First-principles data

product complex of the vapor-phase ligand redistribution Ga(C2H5)3 + Ga(CH3)3 → Ga(C2H5)2(CH3) + Ga(C2H5)(CH3)2, spin-zero state by ωB97X-D3(BJ) → Ga-C distance (shorter bond that the reaction breaks) 2.19 Å, Ga-C Mayer bond order (shorter bond that the reaction breaks) 0.52, Ga-C distance (longer bond that the reaction breaks) 3.69 Å, Ga-C Mayer bond order (longer bond that the reaction breaks) 0.00, Ga-C distance (shorter bond that the reaction forms) 1.98 Å, Ga-C Mayer bond order (shorter bond that the reaction forms) 1.07